Calculations on LaAgIn5 (P4/mmm, no. 123) with HSE06 yield a density of states N(E) averaged over approximately EF ± 0.2 eV of 0.367 states/eV per atom, an arithmetic mean of the Voigt and Reuss shear moduli of 23.53 GPa, a Young's modulus (Voigt–Reuss–Hill average) of 61.54 GPa, a second-order elastic constant C11 of 87.71 GPa, a second-order elastic constant C12 of 24.52 GPa and a second-order elastic constant C13 of 42.12 GPa. With PBEsol, we obtain for LaWF6 (Fm-3m) (on the lattice of ScWF6) a density of states N(E) averaged over approximately EF ± 0.2 eV of 1.309 states/eV per atom. Calculations on Ba2TaS2Se2 (I4/mmm, no. 139) with LDA yield a density of states N(E) averaged over approximately EF ± 0.2 eV of 0.456 states/eV per atom. With HISS, we obtain for MgYCu2 (Fm-3m, no. 225) (keeping the MgYAu2 lattice) a density of states N(E) averaged over approximately EF ± 0.2 eV of 0.765 states/eV per atom and a mean Fermi velocity ⟨vF⟩ of 5.353 10⁵ m/s. Calculations on NaCl-type GaP with HSE06 yield a density of states N(E) averaged over approximately EF ± 0.2 eV of 0.463 states/eV per atom and a mean Fermi velocity ⟨vF⟩ of 8.518 10⁵ m/s. Calculations on La2AuCu (Fm-3m, no. 225) with r²SCAN+SOC yield a density of states N(E) averaged over approximately EF ± 0.2 eV of 0.769 states/eV per atom and a mean Fermi velocity ⟨vF⟩ of 4.307 10⁵ m/s. Calculations on Zr3Ti3Zn2Si (P-62m, no. 189) with PBEsol yield a density of states N(E) averaged over approximately EF ± 0.2 eV of 1.482 states/eV per atom, an arithmetic mean of the Voigt and Reuss shear moduli of 41.84 GPa, a Young's modulus (Voigt–Reuss–Hill average) of 112.7 GPa, a second-order elastic constant C11 of 182.5 GPa, a second-order elastic constant C12 of 73.70 GPa and a second-order elastic constant C13 of 111.8 GPa. Calculations on delafossite PdCoO2 with revTPSS yield a density of states N(E) averaged over approximately EF ± 0.2 eV of 0.156 states/eV per atom and a mean Fermi velocity ⟨vF⟩ of 5.415 10⁵ m/s.